Simulation summary

According to r²SCAN+rVV10, the reaction Na-O + NH3 → Na-NH2 + H-O of one molecule with one Na-O bond in non-crystalline Na2Si2O5 (at one 2.28 Å bond picked as typical, with the attacked Na bonded to 5 O, and the leaving O to 1 Si and 3 Na at angles of 86°, 99° and 134° to the bond) (remark: not checked against measurements; a learned potential made the glass; other bonds change too; the search is unsure in glasses with a metal; includes a lasting rearrangement of the glass) has an energy of the molecule beside the bond before it reacts (relative to the free gas and the empty glass) of 0.06 eV.
At the rev-vdW-DF2 on r²SCAN+rVV10 geometries level, the reaction In-O + H2 → In-H + H-O of one molecule with one In-O bond in non-crystalline InGaZnO4 (at one 2.26 Å bond picked as typical, with the attacked In bonded to 6 O, and the leaving O to 2 Zn and 2 In at angles of 90°, 99° and 132° to the bond) (remark: not checked against measurements; a learned potential made the glass; the search is unsure in glasses with a metal) shows an energy of the molecule beside the bond before it reacts (relative to the free gas and the empty glass) of 0.95 eV.